Task: estimate the DFT-PBEsol result for tetragonal HfTaC2 [P4/mmm, No. 123].
Answer: elastic stiffness constant C13 108.6 GPa, elastic stiffness constant C33 702.2 GPa and elastic stiffness constant C44 191.3 GPa

Task: estimate the DFT-PBEsol result for tetragonal ordered In0.25Ga0.75Sb [P-4m2, No. 115] (remark: doubtful).
Answer: elastic stiffness constant C13 36.40 GPa, elastic stiffness constant C33 74.82 GPa and elastic stiffness constant C44 30.30 GPa

Q: What does vdW-DF give for rhombohedral Mg2AsI [R3m, No. 160]?
A: The elastic stiffness constant C13 is 9.50 GPa, the elastic stiffness constant C33 is 29.08 GPa, the elastic stiffness constant C44 is 2.98 GPa, the ν (Hill average) is 0.351, the longitudinal wave velocity of the polycrystalline aggregate is 3.302 km s⁻¹ and the isotropic aggregate VS is 1.584 km s⁻¹.

Task: estimate the DFT-PBE result for rhombohedral ScZnInO4 [R3m, No. 160].
Answer: elastic stiffness constant C13 97.63 GPa, elastic stiffness constant C33 179.9 GPa and elastic stiffness constant C44 50.18 GPa

Q: What does DFT-PBEsol give for GeSi4C5 [I-4]?
A: The elastic stiffness constant C13 is 132.4 GPa, the elastic stiffness constant C33 is 377.2 GPa, the elastic stiffness constant C44 is 232.2 GPa, the ν (Hill average) is 0.172, the Vickers hardness HV from an empirical formula is 27.09 GPa and the longitudinal wave velocity of the polycrystalline aggregate is 10.89 km s⁻¹.

Task: estimate the r2SCAN+rVV10 result for hexagonal ordered W0.75Mo0.25O2 [P-6m2, No. 187].
Answer: elastic stiffness constant C13 13.40 GPa, elastic stiffness constant C33 62.72 GPa and elastic stiffness constant C44 13.81 GPa

Task: estimate the DFT-PBEsol result for rhombohedral ScBi2AlO6 [R-3, No. 148].
Answer: elastic stiffness constant C13 54.18 GPa, elastic stiffness constant C33 222.1 GPa, elastic stiffness constant C44 66.55 GPa, ν (Hill average) 0.245, longitudinal wave velocity of the polycrystalline aggregate 5.355 km s⁻¹ and isotropic aggregate VS 3.111 km s⁻¹

Q: What does DFT-r2SCAN give for tetragonal TiTaC2 [P4/mmm, No. 123]?
A: The elastic stiffness constant C13 is 124.1 GPa, the elastic stiffness constant C33 is 669.3 GPa, the elastic stiffness constant C44 is 211.2 GPa, the ν (Hill average) is 0.199, the longitudinal wave velocity of the polycrystalline aggregate is 7.875 km s⁻¹ and the isotropic aggregate VS is 4.830 km s⁻¹.

Q: What does DFT-PBEsol give for rhombohedral YTaC2 [R-3m, No. 166]?
A: The elastic stiffness constant C13 is 128.1 GPa, the elastic stiffness constant C33 is 433.9 GPa, the elastic stiffness constant C44 is 171.5 GPa, the ν (Hill average) is 0.210, the longitudinal wave velocity of the polycrystalline aggregate is 6.811 km s⁻¹ and the isotropic aggregate VS is 4.127 km s⁻¹.

Task: estimate the DFT-r2SCAN result for AuAl [R-3m].
Answer: elastic stiffness constant C13 119.2 GPa, elastic stiffness constant C33 240.5 GPa, elastic stiffness constant C44 53.64 GPa and ν (Hill average) 0.419

Q: What does DFT-PBE give for tetragonal Al2NP [P-4m2, No. 115] (at the lattice parameters of Ga2NP)?
A: The elastic stiffness constant C13 is 68.93 GPa, the elastic stiffness constant C33 is 126.7 GPa, the elastic stiffness constant C44 is 76.74 GPa, the ν (Hill average) is 0.229, the longitudinal wave velocity of the polycrystalline aggregate is 8.348 km s⁻¹ and the isotropic aggregate VS is 4.949 km s⁻¹.

Q: What does DFT-PBEsol give for tetragonal Sr2H2ClBr [P4mm, No. 99]?
A: The elastic stiffness constant C13 is 29.65 GPa, the elastic stiffness constant C33 is 45.60 GPa, the elastic stiffness constant C44 is 25.69 GPa, the ν (Hill average) is 0.259, the longitudinal wave velocity of the polycrystalline aggregate is 4.154 km s⁻¹ and the isotropic aggregate VS is 2.370 km s⁻¹.

Q: What does DFT-PBE give for CaZnO2 [P-6m2]?
A: The elastic stiffness constant C13 is 64.68 GPa, the elastic stiffness constant C33 is 187.8 GPa and the elastic stiffness constant C44 is 60.57 GPa.

Q: What does PBE+D3 give for Zn2SeTe [P3m1]?
A: The elastic stiffness constant C13 is 29.86 GPa, the elastic stiffness constant C33 is 97.57 GPa, the elastic stiffness constant C44 is 17.47 GPa, the ν (Hill average) is 0.319, the longitudinal wave velocity of the polycrystalline aggregate is 3.828 km s⁻¹ and the isotropic aggregate VS is 1.975 km s⁻¹.

Q: What does DFT-PBE give for IrCoSi2 [P4/mmm]?
A: The elastic stiffness constant C13 is 209.3 GPa, the elastic stiffness constant C33 is 293.5 GPa, the elastic stiffness constant C44 is 80.97 GPa and the ν (Hill average) is 0.402.

Task: estimate the DFT-PBEsol result for tetragonal titanium hydride.
Answer: elastic stiffness constant C13 127.1 GPa, elastic stiffness constant C33 169.6 GPa, elastic stiffness constant C44 21.03 GPa, ν (Hill average) 0.420, longitudinal wave velocity of the polycrystalline aggregate 6.827 km s⁻¹ and isotropic aggregate VS 2.542 km s⁻¹

Q: What does DFT-PBEsol give for tetragonal NaPb [P4/mmm, No. 123]?
A: The elastic stiffness constant C13 is 16.69 GPa, the elastic stiffness constant C33 is 40.69 GPa, the elastic stiffness constant C44 is 14.40 GPa, the ν (Hill average) is 0.276, the longitudinal wave velocity of the polycrystalline aggregate is 2.617 km s⁻¹ and the isotropic aggregate VS is 1.455 km s⁻¹.

Task: estimate the DFT-PBEsol result for tetragonal ordered AlP0.8As0.2 [I-4, No. 82].
Answer: elastic stiffness constant C13 63.88 GPa, elastic stiffness constant C33 123.8 GPa, elastic stiffness constant C44 57.79 GPa, ν (Hill average) 0.275, Vickers hardness HV from an empirical formula 6.706 GPa and longitudinal wave velocity of the polycrystalline aggregate 7.347 km s⁻¹

Q: What does DFT-PBEsol give for tetragonal ordered Hf0.5Ti0.5N [P4/mmm, No. 123]?
A: The elastic stiffness constant C13 is 116.5 GPa, the elastic stiffness constant C33 is 651.6 GPa, the elastic stiffness constant C44 is 144.0 GPa, the ν (Hill average) is 0.235, the longitudinal wave velocity of the polycrystalline aggregate is 7.302 km s⁻¹ and the isotropic aggregate VS is 4.296 km s⁻¹.

Q: What does DFT-PBEsol give for tetragonal In2Te5 (diindium pentatelluride) [I4/m, No. 87]?
A: The elastic stiffness constant C13 is 8.46 GPa, the elastic stiffness constant C33 is 53.90 GPa, the elastic stiffness constant C44 is 12.16 GPa, the ν (Hill average) is 0.192, the longitudinal wave velocity of the polycrystalline aggregate is 2.542 km s⁻¹ and the isotropic aggregate VS is 1.570 km s⁻¹.

Q: What does DFT-PBEsol give for ZrSn2N4 [R3m]?
A: The elastic stiffness constant C13 is 118.3 GPa, the elastic stiffness constant C33 is 308.2 GPa, the elastic stiffness constant C44 is 73.03 GPa, the ν (Hill average) is 0.307, the longitudinal wave velocity of the polycrystalline aggregate is 6.579 km s⁻¹ and the isotropic aggregate VS is 3.472 km s⁻¹.

Task: estimate the DFT-PBEsol result for trigonal ordered In0.5Al0.5P [P3m1, No. 156].
Answer: elastic stiffness constant C13 40.99 GPa, elastic stiffness constant C33 153.1 GPa, elastic stiffness constant C44 30.22 GPa, ν (Hill average) 0.290, Vickers hardness HV from an empirical formula 5.583 GPa and longitudinal wave velocity of the polycrystalline aggregate 5.808 km s⁻¹

Q: What does DFT-PBEsol give for rhombohedral ZnBi2SnO6 [R3, No. 146]?
A: The elastic stiffness constant C13 is 53.30 GPa, the elastic stiffness constant C33 is 127.5 GPa, the elastic stiffness constant C44 is 31.47 GPa, the ν (Hill average) is 0.362, the longitudinal wave velocity of the polycrystalline aggregate is 4.093 km s⁻¹ and the isotropic aggregate VS is 1.906 km s⁻¹.

Q: What does DFT (LDA) give for Zr2CN [P4/mmm]?
A: The elastic stiffness constant C13 is 112.0 GPa, the elastic stiffness constant C33 is 576.5 GPa, the elastic stiffness constant C44 is 170.5 GPa, the ν (Hill average) is 0.209, the longitudinal wave velocity of the polycrystalline aggregate is 8.550 km s⁻¹ and the isotropic aggregate VS is 5.186 km s⁻¹.